Computed values

amorphous ternary oxide containing indium and gallium in a mole ratio of 3 to 1, In atom (bonded to 6 O at 2.12 to 2.28 Å), quenched sample no. 3, free of defects by r²SCAN (remark: such values missed their lab check, which had only other elements; a learned potential made the glass) => quadrupole coupling C_Q of ¹¹⁵In 221 MHz, field-gradient asymmetry η 0.72
SiGe (F-43m) with P on 6.25% of the Ge sites (1.5×10²¹ cm⁻³), ordered alloy, periodic array of neutral dopants, at the undoped r2SCAN lattice, no spin-orbit coupling by HSE06 on r²SCAN geometries (remark: not checked against measurements; the sampled k-points may miss some valleys) => Fermi level above the conduction band edge 0.361 eV
C (space group Fd-3m), Bi on C's site, charge +1, no free-carrier scattering, 1e20 defects/cm³ by HSE06 (partly with r²SCAN force constants) + T-matrix and Boltzmann transport (remark: the same calculation in r2SCAN missed its lab check on dopants that give free carriers; from a small supercell, whose images affect the defect strongly) => mean phonon-defect scattering rate (4 THz) 81 ns⁻¹, mean phonon-defect scattering rate (6 THz) 400 ns⁻¹, mean phonon-defect scattering rate (8 THz) 84 ns⁻¹, mean phonon-defect scattering rate (12 THz) 61 ns⁻¹, mean phonon-defect scattering rate (16 THz) 100 ns⁻¹, mean phonon-defect scattering rate (24 THz) 110 ns⁻¹
gaseous TaEtCl2, name: dichloro(ethyl)tantalum by binary-encounter-Bethe (BEB) theory on Hartree-Fock orbitals with an ωB97M-V threshold (remark: not checked against measurements; Hartree-Fock's electronic state may differ from DFT's; a ground state's spin is unsure) => total electron-impact ionization cross section at 8 eV 0.0692 Å², total electron-impact ionization cross section at 10 eV 0.337 Å², total electron-impact ionization cross section at 12 eV 0.825 Å², total electron-impact ionization cross section at 15 eV 2.49 Å², total electron-impact ionization cross section at 20 eV 6.49 Å², total electron-impact ionization cross section at 30 eV 11.7 Å²
CH4 on mono-Cl-terminated Si(100)-(2×1), both dimer atoms carrying one Cl each, undissociated, 0.85 molecules/nm² by RPA@PBEsol//r²SCAN+rVV10 (remark: not checked against measurements) => adsorption energy (negative if bound) -0.09 eV
the reaction BC* → B* + C* on Si-terminated C54-TiSi2(111) by harmonic transition-state theory on RPBE//rev-vdW-DF2 (remark: the saddle has no imaginary mode on a rigid slab; the surface itself rearranges) => log10 of the forward rate constant in s⁻¹ (200 °C) -4.5, log10 of the forward rate constant in s⁻¹ (300 °C) -1.4, log10 of the forward rate constant in s⁻¹ (400 °C) 0.8
Ge (germanium), Ta_Ge defect, N↑ − N↓ equivalent to 1 μB at q = 0 and 2 μB at q = -1 by r²SCAN (remark: such values missed their lab check) => emission width at 0 K (electron capture at charge 0) 0.05 eV, emission width at 0 K (hole capture at charge -1) 0.05 eV
the reaction CH3CH(CH3)CH(CH3)CH3* → CH3CH(CH3)C(CH3)CH3* + H* on Ru(10-11) by optB88-vdW//rev-vdW-DF2 (remark: not checked against measurements) => reaction energy (each species adsorbed separately) 0.09 eV
amorphous ternary oxide containing indium and zinc in a mole ratio of 1 to 2, O atom (neighbours Zn at 1.95 Å (which has 4 O), In at 2.04 Å (5 O), In at 2.05 Å (4 O); 5.42 Å from the defect) at an O vacancy holding one H (charge 0; as H on metal; the missing O was bonded to 1 In and 2 Zn; nearest metals Zn at 1.8 Å, Zn at 2.0 Å, In at 2.1 Å, In at 3.2 Å and Zn at 3.3 Å) by r²SCAN (remark: not checked against measurements; a learned potential made the glass; it may ionize in a larger cell; this form is never the stable one in HSE06) => isotropic ¹⁷O hyperfine coupling -66.4 MHz, principal ¹⁷O hyperfine value (smallest in size) -56.0 MHz, principal ¹⁷O hyperfine value (middle in size) -56.2 MHz, principal ¹⁷O hyperfine value (largest in size) -87.1 MHz
NiSi(010) (clean surface, Pnma indexing, b = shortest axis), Cl atom (bonded to Si, and to Ni of the surface; one of 2 alike) of intact adsorbed SiMeCl3, θ = 0.89 nm⁻² by PBEsol ΔSCF on r²SCAN+rVV10 geometries (remark: not checked against measurements; the thin slab distorts; the surface is metastable, as it has a lower form; at best metastable, as a reacted form is lower) => core-level Cl 2p3/2 binding-energy shift (relative to Cl bonded to Si in gaseous SiMeCl3, after adding the adsorbate-free surface's work function) -3.03 eV
monoclinic hafnium oxide (space group P21/c, monoclinic), S_O defect, charge +3, spin 1/2, on the O site with 3 Hf at a mean 2.08 Å, about C1 symmetry, nucleus: Hf with 7 O at 2.02 to 2.24 Å and 1 S at 3.23 Å, 3.23 Å from the atom with the most spin by HSE06 (remark: this charge is never the stable one; the isotropic part lacks core polarization) => principal ¹⁷⁷Hf hyperfine value (smallest in size) 6.42 MHz, principal ¹⁷⁷Hf hyperfine value (middle in size) 6.62 MHz, principal ¹⁷⁷Hf hyperfine value (largest in size) 9.63 MHz
clean (111) surface of copper, bis(ethylcyclopentadienyl)ruthenium adsorbed on a full inhibitor layer of 3-hexyne (bound by hexyne → C6H9* + ½ H2; 2.7 per nm²), 1.48 nm² periodic slab model by transition-state theory on optB88-vdW//r²SCAN+rVV10 (remark: not checked against measurements; with estimated vibrations) => Arrhenius activation energy of molecular desorption (250 °C) 0.69 eV, log10 of the rate constant of molecular desorption in s⁻¹ (150 °C) 10.1, log10 of the rate constant of molecular desorption in s⁻¹ (250 °C) 11.6, log10 of the rate constant of molecular desorption in s⁻¹ (350 °C) 12.7
β-gallium oxide, V_Ga defect, charge -1, spin 1, on the Ga site with 4 O at a mean 1.84 Å, about C2h symmetry, nucleus: Ga with 6 O at 1.97 to 2.03 Å, part of the defect, 3.72 Å from the atom with the most spin by r²SCAN on HSE06 geometries => quadrupole coupling eQVzz/h of ⁶⁹Ga 19.3 MHz, net spin on the atom (in its Voronoi cell) -0.001 electrons
zinc-blende Si0.5Ge0.5, Zn_i defect, alloy with ordered site occupancy, spin-only moment 0 μ_B at charge state +2, 1 μ_B at charge state +1 by r²SCAN + one-dimensional multiphonon theory with HSE06 coupling (remark: one charge would lose its carrier to a band; other routes probably dominate; such values missed their lab check badly, and real capture can be far faster) => direct multiphonon capture cross-section at 300 K (hole capture at charge +1) 1.1e-21 cm²
gas-phase reaction La(acac)3 → La(acac)2 + acac, acac: acetylacetonato by ωB97M(2)//PBE0-D3(BJ) (remark: not checked against measurements) => bond dissociation enthalpy at 298 K 505.8 kJ/mol
a-SiBCN (8 at.% H, Si28B24N54C8H10 supercell), reaction B-N + H2O → B-OH + H-N of one molecule with one B-N bond, at one 1.44 Å bond picked for a low product, with the attacked B bonded to 2 N and 1 C, and the leaving N to 1 H and 2 B at angles of 104° and 114° to the bond by PBE0-D3(BJ) on r²SCAN+rVV10 geometries (remark: the glass is a bond-switching model; this glass's gap and easiest reactions may be those of defects) => calculated gap of the cell at Γ (before the molecule comes) 4.09 eV, calculated gap of the cell at Γ (with the molecule beside it, before it reacts) 4.10 eV, calculated gap of the cell at Γ (at the transition state) 4.17 eV, calculated gap of the cell at Γ (in the product) 4.48 eV
InP (indium phosphide) (space group F-43m, cubic), under uniaxial strain perpendicular to (100), in-plane lattice parameters fixed by r²SCAN (remark: on a k-mesh that may miss the band edges) => calculated band gap (at 15% tensile strain) 0.00 eV, calculated band gap (at 18% tensile strain) 0.00 eV, calculated band gap (at 21% tensile strain) 0.00 eV, calculated band gap (at 24% tensile strain) 0.00 eV, calculated band gap (at 27% tensile strain) 0.00 eV, calculated band gap (at 30% tensile strain) 0.00 eV
otherwise H-covered 4H-SiC(000-1) with bilayer steps, reaction NH2* → NH* + H* (decomposition of an adsorbed fragment; the group's H moves to a surface Si atom that is two bonds from its site) at two neighbouring atoms of a step's edge (Si-NH2 and bare Si), 2.62 nm² cell by r²SCAN+rVV10 => zero-point correction to the activation barrier -0.17 eV, zero-point correction to the reaction energy -0.12 eV
amorphous InGaZnO4 (cooled at 3 K/ps), 24 Ga atoms, defect-free, quenched sample 4 by r²SCAN (remark: not checked against measurements; a learned potential made the glass) => mean initial-state Ga 1s binding-energy shift (of the 17 bonded to 4 O, relative to the mean of all) -0.07 eV, mean initial-state Ga 1s binding-energy shift (of the 7 bonded to 5 O, relative to the mean of all) 0.17 eV
the reaction Al(acac)Cl2* → Al(acac)Cl* + Cl* on Al-terminated θ-CuAl2(001), acac: acetylacetonate by rev-vdW-DF2 (remark: this method puts whole depositions too far uphill; an adsorbate has partly split; the surface itself rearranges) => reaction energy (each species adsorbed separately) -0.05 eV
MgO (magnesium oxide), P_O defect, N↑ − N↓ equivalent to 1 μB at q = +2 and 2 μB at q = +1 by DD-r²SCAN (remark: one charge is never the lowest (negative U); a lower electronic state was found; such values missed their lab check) => relaxation energy (charge +2, from the geometry of charge +1) 1.96 eV, relaxation energy (charge +1, from the geometry of charge +2) 3.56 eV
O-for-S substitution in a suspended 2H Janus MoSSe monolayer by rev-vdW-DF2 => most stable charge with Fermi level in mid gap 0.00 e
adsorbed MoO2Cl2 on Mo(321) with preadsorbed CH3 at 7.2 per nm², periodic surface cell of 1.11 square nanometres by rev-vdW-DF2 (remark: the layer rearranges into a higher form than its reference, and a lower one may exist; the search may have missed a lower arrangement of the layer) => net Bader charge on the adsorbate -2.18 e, work function change on adsorption 0.41 eV, highest harmonic wavenumber of the adsorbate 541 cm-1
SiGe oxide etching by H2PO4⁻(aq) (cluster Ge(OH)3-OSiH3, Ge-O bond broken), 3 added explicit waters, c(etchant) = 1 mol/L, along the associative path by LC-ωPBE-D3(BJ)/SMD//B3LYP-D4 (remark: this method missed its lab check; the change with temperature is unreliable) => log10 of the Eyring rate per bond in s⁻¹ (80 °C, 1 mol/L of etchant) 6.7, log10 of the Eyring rate per bond in s⁻¹ (160 °C, 1 mol/L of etchant) 5.9
InAs (F-43m) with 6.25% of the In atoms replaced by Ge (1.1×10²¹ cm⁻³), without spin-orbit coupling, r2SCAN+rVV10 cell size and shape kept as before doping, periodically spaced neutral dopants by LAK on r²SCAN geometries (remark: not checked against measurements; the sampled k-points may miss some valleys) => Fermi level above the conduction band edge (undoped host with as many electrons in jellium) 1.318 eV
the reaction SiH2OC(CH3)(CHC(CH3)(O))* → acac* + SiH2* on Ni(111), acac: acetylacetonate by harmonic transition-state theory on RPBE//rev-vdW-DF2 (remark: the saddle has no imaginary mode on a rigid slab) => log10 of the forward rate constant in s⁻¹ (200 °C) 6.5, log10 of the forward rate constant in s⁻¹ (300 °C) 7.7, log10 of the forward rate constant in s⁻¹ (400 °C) 8.5, log10 of the backward rate constant in s⁻¹ (300 °C, per site at unit coverages) 9.6
gas-phase reaction SnH3(SH) → SnH2 + H2S by PBE0-D3(BJ) (remark: not checked against measurements) => activation enthalpy at 298 K (one step) 171.6 kJ/mol, activation entropy at 298 K and 1 bar (one step) 3 J/(mol K)
an isolated pair of neutral Zr and Cd atoms, lowest electronic state found by scalar-relativistic r²SCAN => energy of the next electron configuration found above the lowest (2.4 Å apart) 0.44 eV, energy of the next electron configuration found above the lowest (2.6 Å apart) 0.29 eV, energy of the next electron configuration found above the lowest (2.8 Å apart) 0.18 eV
adsorbed cyclo[C(CH2CH3)(SiCl3)CHCHCHCH] on the Ru/Si-terminated CsCl-type RuSi(110) surface by RPBE//rev-vdW-DF2 (remark: the same calculation in rev-vdW-DF2 missed its lab check) => adsorption energy (negative if bound) 0.86 eV, formation energy (against CH4(g), SiH4(g), HCl(g) and H2(g)) 7.06 eV
cyclo[CH2CH2CH2CH2CH2CH2]* → cyclo[CH2CH2CH2CH2CH2CH]* + H* on the Al-terminated (110) surface of Al3Ti by harmonic transition-state theory on RPBE//rev-vdW-DF2 (remark: the reactant is unbound in this method, so this means little) => log10 of the forward rate constant in s⁻¹ (200 °C) -6.4, log10 of the forward rate constant in s⁻¹ (300 °C) -3.1, log10 of the forward rate constant in s⁻¹ (400 °C) -0.8
amorphous ternary oxide containing indium and zinc in a mole ratio of 1 to 1, O atom (bonded to 2 In and 2 Zn; 3.06 Å from the defect) at an O vacancy (charge 0; the missing O was bonded to 2 In and 1 Zn; nearest metals Zn at 1.7 Å, In at 1.7 Å, In at 2.1 Å, In at 3.2 Å and In at 3.4 Å) by r²SCAN (remark: such values missed their lab check; a learned potential made the glass) => quadrupole coupling C_Q of ¹⁷O -1.45 MHz, field-gradient asymmetry η 0.65
zinc blende AlN with La on 16.7% of the cation sites, stress-free, one quasi-random Al40La8N48 cell by r²SCAN+rVV10 (remark: not checked against measurements) => energy relative to the wurtzite phase -3.6 meV per formula unit